| crystal | space group | system | functional | remark | result |
|---|---|---|---|---|---|
| TiPb2S6 | P-3m1 | N substituting for S (site 1 of 3), 16.7% N | r2SCAN+rVV10 | - | net spin moment of the cell 0.997 μB; largest spin moment on one atom 0.504 μB |
| tetragonal lanthanum vanadate | I4₁/amd, tetragonal | Zr dopant on a vanadium site, 1 of 6 replaced | GGA-PBE | doubtful | net spin moment of the cell 0.986 μB |
| Al1 N4 Y3 | P4̄3m, cubic | neutral Al vacancy, 32-atom simulation cell | GGA-PBEsol | doubtful: the moment doesn't fit the electron count, so bands are partly filled on this k-mesh | net spin moment of the cell 2.178 μB; largest spin moment on one atom 0.104 μB |
| SiO2 | P1 | B substituting for Si (site 3 of 4), 1 in 16 | r2SCAN meta-GGA | - | net spin moment of the cell 1 μB; largest spin moment on one atom 0.322 μB |
| In2AlP2As | P3m1 | Ge substituting for Al, 1 in 4 | PW91 | doubtful: the moment doesn't fit the electron count, so bands are partly filled on this k-mesh | net spin moment of the cell 0.566 μB; largest spin moment on one atom 0.125 μB |
| C7 Si6 Ti1 | R3m, rhombohedral | Al dopant on a Si site (site 6 of 6), 16.7% Al-doped | GGA-PBEsol | doubtful | net spin moment of the cell 0.291 μB; largest spin moment on one atom 0.123 μB |
| C1 Hg1 O1 Sn1 | R3m, rhombohedral | neutral Hg vacancy, 64-atom simulation cell | r2SCAN+D3(BJ) | doubtful: the moment doesn't fit the electron count, so bands are partly filled on this k-mesh | net spin moment of the cell 1.5 μB; largest spin moment on one atom 0.570 μB |
| GeSi2N4 | Pm | neutral N vacancy (site 5 of 8), 28-atom cell | GGA-PBE | doubtful | net spin moment of the cell 0.458 μB; largest spin moment on one atom 0.066 μB |
| scandium aluminate | R3m, rhombohedral | Ti dopant on a Sc site, 1 of 7 replaced | LDA+U | - | net spin moment of the cell 1 μB; largest spin moment on one atom 0.884 μB |
| Al3 Lu1 O6 | R3, rhombohedral | neutral Al vacancy (site 2 of 3), 40-atom simulation cell | GGA-PBE | - | net spin moment of the cell 3.001 μB; largest spin moment on one atom 0.311 μB |
| Hg1 Se2 Te4 Zn5 | P3m1, trigonal | Sb dopant on a Te site (site 3 of 4), 25% Sb-doped | GGA-PBE | doubtful | net spin moment of the cell 0.121 μB; largest spin moment on one atom 0.051 μB |
| ZrO2 | P42/nmc | Nb substituting for Zr, 1 in 8 | GGA-PBE | - | net spin moment of the cell 1 μB; largest spin moment on one atom 0.442 μB |
| Al2 Ga1 N3 | Cm, monoclinic | Hg dopant on an Al site (site 4 of 4), 1 of 12 replaced | GGA-PBEsol | - | net spin moment of the cell 0.995 μB; largest spin moment on one atom 0.170 μB |
| alpha-quartz GeO2 | P3221 | neutral Ge vacancy, 27-atom cell | GGA-PBEsol | - | net spin moment of the cell 4 μB; largest spin moment on one atom 0.837 μB |
| KBiF6 | Ia-3 | neutral K vacancy, 32-atom cell | PBEsol+D3(BJ) | - | net spin moment of the cell 0.997 μB; largest spin moment on one atom 0.106 μB |
| Al4 Ga3 P7 | R3m, rhombohedral | Pb dopant on a Ga site (site 3 of 3), 1 of 9 replaced | r2SCAN+rVV10 | doubtful | net spin moment of the cell 0.250 μB; largest spin moment on one atom 0.027 μB |
| rhombohedral bismuth ferrite | - | Mn dopant on a Fe site, 1 of 6 replaced | GGA-PBEsol | - | net spin moment of the cell 0.997 μB; largest spin moment on one atom 3.638 μB |
| ordered In₀.₂₅Al₀.₇₅N | P3m1, trigonal | Si dopant on an Al site (site 1 of 3), 1 of 12 replaced | HSE06 hybrid DFT | doubtful | net spin moment of the cell 0.500 μB; largest spin moment on one atom 0.061 μB |
| magnesium germanium nitride | P3m1, trigonal | Bi dopant on a Ge site, 1 in every 9, with -0.5% equibiaxial strain parallel to (0001) in the ordered crystal's frame | LAK | doubtful | net spin moment of the cell 0.997 μB; largest spin moment on one atom 0.193 μB |
| sinoite (disilicon dinitride oxide) | - | neutral Si vacancy, 30-atom simulation cell | r2SCAN meta-GGA | - | net spin moment of the cell 4 μB; largest spin moment on one atom 0.644 μB |
| chalcopyrite BeSiAs₂ | - | Se dopant on an As site, 1 of 16 replaced | r2SCAN+D4 | doubtful | net spin moment of the cell 0.333 μB; largest spin moment on one atom 0.028 μB |
| O3 Rb2 Sn2 | R3̄m, rhombohedral | neutral Rb vacancy (site 2 of 2), 28-atom simulation cell | DFT-LDA | doubtful | net spin moment of the cell 0.004 μB; largest spin moment on one atom 0.000 μB |
| ilmenite nickel titanate | R3̄, rhombohedral | Fe dopant on a Ni site, 12.5% Fe-doped | r2SCAN meta-GGA | not the ground state | net spin moment of the cell 18 μB; largest spin moment on one atom 3.487 μB |
| rhombohedral BaTiO3 | R3m | N substituting for O, 8.33% N | PBE+U | - | net spin moment of the cell 1 μB; largest spin moment on one atom 0.715 μB |
| GaBN2 | P3m1 | Pb substituting for Ga (site 1 of 3), 1 in 12 | r2SCAN meta-GGA | - | net spin moment of the cell 1 μB; largest spin moment on one atom 0.310 μB |
| ordered Sn₀.₅Si₀.₅C | P3m1, trigonal | Sb dopant on a Sn site (site 1 of 3), 1 of 9 replaced | DFT-LDA | doubtful | net spin moment of the cell 0.001 μB; largest spin moment on one atom 0.000 μB |
| fergusonite yttrium niobate | C2/c, monoclinic | neutral Y vacancy, 24-atom simulation cell | r2SCAN+rVV10 | - | net spin moment of the cell 3 μB; largest spin moment on one atom 0.552 μB |
| As1 S1 Se2 Tl3 | Cm, monoclinic | neutral As vacancy, 28-atom simulation cell | GGA-PBE | doubtful | net spin moment of the cell 0.202 μB; largest spin moment on one atom 0.015 μB |
| Hf1 S3 Se1 Zr1 | P3m1, trigonal | neutral S vacancy (site 1 of 3), 24-atom simulation cell | GGA-PBE | doubtful | net spin moment of the cell 0.000 μB |
| O6 Si2 Ti1 | C222, orthorhombic | N dopant on an O site (next to 2 Si), 4.17% N-doped | PBE+U | - | net spin moment of the cell 1 μB; largest spin moment on one atom 0.810 μB |
| Cd3 S1 Se1 Te1 | P3m1, trigonal | Sb dopant on a Te site, 1 of 4 replaced | HSEsol | doubtful | net spin moment of the cell 0.000 μB; largest spin moment on one atom 0.000 μB |
| InGaP2 | Pm | neutral In vacancy (site 2 of 3), 24-atom cell | optB88-vdW | doubtful | net spin moment of the cell 0.187 μB; largest spin moment on one atom 0.119 μB |